monoclinic TlCl2Br [Cm] was studied in r2SCAN+D3(BJ) (remark: doubtful), where its mh* (harmonic average over directions) equals 2.995 mₑ.
A (10-10)-oriented surface of rhombohedral Rh3Cu [R-3m] (thickness t = 7.7 Å) was studied in PET-OMAD-S (machine-learned potential), where its specific surface energy equals 2.35 J m-2.
Within DFT (PBEsol), a neutral Cu vacancy (next to 8 Al, 5 Cu and 1 Mn) in MnCu3Al4 [P4/mmm] (32-atom cell, from the pure elements) is found to have a formation energy E_f of 0.30 eV.
Within HSE06 hybrid DFT, the (11-20) surface of LaYNi4Sn2 [P-6m2] (6.5 Å film) is found to have a workfunction of 3.66 eV.
BaSr2Ag6 [P6/mmm] was studied in DFT (PBEsol), where its mean density of states in a window of roughly ±0.2 eV centred on EF equals 0.351 states/eV per atom, its GH equals 18.01 GPa, its E_VRH equals 47.28 GPa, its C11 equals 85.33 GPa, its C12 equals 52.34 GPa and its C13 equals 26.71 GPa.
monoclinic As4SeS3Br4 [Cm] was studied in BEEF-vdW, where its atomic volume equals 30.0 Å³/atom.
A (10-11)-oriented surface of rhombohedral Sc4HfN4 [R-3m] (thickness t = 8.2 Å) was studied in DFT (PBEsol), where its mean NN distance equals 2.107 Å, its height difference between the highest and lowest nuclei in the film equals 7.354 Å and its shortest interatomic contact equals 2.019 Å.
In the lab, InSe (γ, R3m) shows a hole mass of 0.17 m_e (along c, photoluminescence). orthorhombic indium(II) selenide [Cmcm] was studied in r2SCAN+D3(BJ), where its mh* (harmonic average over directions) equals 0.228 mₑ.
rhombohedral Hf3Ti4C2N5 [R3m] was studied in r2SCAN+D3(BJ)-ATM, where its mean density of states in a window of roughly ±0.4 eV centred on EF equals 0.324 states/eV per atom.
Within DFT (PBEsol), a (101)-oriented surface of tetragonal Hf5Fe4Pd [P4/mmm] (thickness t = 9.1 Å) is found to have a mean NN distance of 2.565 Å, a height difference between the highest and lowest nuclei in the film of 8.095 Å and a shortest interatomic contact of 2.444 Å.
Within BEEF-vdW, the (11-20) surface of Ti4NiGaN2 [P-6m2] (7.4 Å film) is found to have a mean density of states in a window of roughly ±0.2 eV centred on EF of 0.741 states/eV per atom.
Within vdW-DF-cx, the neutral point defect V_I (site 2 of 3) in orthorhombic KNa4I5 [Immm] (30-atom supercell, elemental reference states) (remark: doubtful: it includes the strain energy of another functional's geometry) is found to have a formation energy E_f of 3.92 eV.
Within DFT-LDA, the point defect Hg_Al in rhombohedral CdAlAsSe [R3m] (1 of 7 replaced) is found to have a calculated maximum gap around the Fermi energy of 0.597 eV and a calculated HOMO-LUMO energy gap ΔEHL of 0.000 eV.
A (100)-oriented surface of monoclinic Ta6Nb5 [C2/m] (thickness t = 11.7 Å) was studied in r2SCAN meta-GGA, where its mean NN distance equals 2.748 Å, its height difference between the highest and lowest nuclei in the film equals 10.84 Å and its shortest interatomic contact equals 2.616 Å.
Within r2SCAN+SOC, the point defect Pb_Ta (site 3 of 3) in tetragonal Ta5W3 [P4/mmm] (1 of 20 replaced) is found to have a mean density of states in a window of roughly ±0.4 eV centred on EF of 0.832 states/eV per atom.
Within HSE06 hybrid DFT, the (100) surface of SrCuZnGe2 [P4/nmm] (4.3 Å film) (remark: doubtful: it includes the strain energy of another functional's geometry) is found to have a specific surface energy of 0.77 J m-2.
A (010)-oriented surface of monoclinic Ba6O5F [C2/m] (thickness t = 11.6 Å) was studied in HISS, where its mean density of states in a window of roughly ±0.2 eV centred on EF equals 0.236 states/eV per atom.
Within PET-MAD-S 1.6 (machine-learned potential), a (010)-oriented surface of orthorhombic Rh2AgZn3 [Cmmm] (thickness t = 6.3 Å) is found to have a specific surface energy of 1.65 J m-2.
Within r2SCAN+rVV10, tetragonal TiVAl2 [I4/mmm] is found to have a mean density of states in a window of roughly ±0.4 eV centred on EF of 0.624 states/eV per atom.
Within SevenNet-l3i5 (machine-learned potential), the neutral point defect La_Pd (site 1 of 3) in orthorhombic La2PtPd5 [Pbam] (32-atom supercell, elemental reference states) is found to have a formation energy E_f of 0.65 eV.
A (110)-oriented surface of tetragonal Fe4Al3Si [P4/mmm] (thickness t = 9.9 Å) was studied in PET-OMat-S (machine-learned potential), where its specific surface energy equals 1.91 J m-2.
PdGeS2Se [C2/m] was studied in rev-vdW-DF2, where its mh* (harmonic average over directions) equals 1.265 mₑ.
monoclinic BaCa3La2Nb2O12 [Pm] was studied in SCAN+rVV10 (remark: doubtful: it includes the strain energy of another functional's geometry), where its E_mix (ref. Ba2LaNbO6 and Ca2LaNbO6, both C2/m) equals 19.10 meV atom⁻¹.
A (10-10)-oriented surface of MAX-phase Ti2GaC (thickness t = 13.2 Å) was studied in HSE06 hybrid DFT, where its workfunction equals 3.74 eV.
Within BEEF-vdW, the point defect Zn_Cu in tetragonal TiIr2Cu [P4/mmm] (1 of 8 replaced) is found to have a mean density of states in a window of roughly ±0.4 eV centred on EF of 0.747 states/eV per atom.
The neutral point defect V_S (site 2 of 3) in rhombohedral In2Ga2S3Se [R3m] (32 atoms per supercell) was studied in DFT-LDA, where its calculated maximum gap around the Fermi energy equals 0.410 eV and its calculated HOMO-LUMO energy gap ΔEHL equals 0.410 eV.
Measurements on CsBF4 (Pnma) find a formation enthalpy of -1887.8 kJ/mol (298 K). orthorhombic cesium fluoroborate [Pnma] was studied in PET-MAD-S 1.6+D3(BJ) (machine-learned potential), where its E_f equals -3.30 eV atom⁻¹.
The neutral point defect V_Mn in rhombohedral Mn2Cr3AlSe8 [R-3m] (28 atoms per supercell) was studied in r2SCAN meta-GGA, where its mean outward relaxation of the nearest neighbours around the defect equals -0.034 Å and its max. displacement of host atoms equals 0.163 Å.
Within HSE06 hybrid DFT, ReOF2 [C2/m] (remark: doubtful: it includes the strain energy of another functional's geometry) is found to have an E_f of -1.79 eV atom⁻¹.
The point defect As_S (site 1 of 4) in monoclinic W3SnS4Se4 [Pm] (1 of 8 replaced) was studied in rVV10, where its ΔE_sub equals 1.80 eV.
The point defect Cd_Zn in orthorhombic Pd8AuZn2 [Immm] (1 of 6 replaced) was studied in r2SCAN meta-GGA, where its mean density of states in a window of roughly ±0.4 eV centred on EF equals 0.893 states/eV per atom.
Within optB88-vdW, the neutral point defect V_Sn (6-fold site) in orthorhombic CsRbHgSn [Amm2] (32-atom supercell, elemental reference states) (remark: doubtful: it includes the strain energy of another functional's geometry) is found to have a formation energy E_f of 2.13 eV.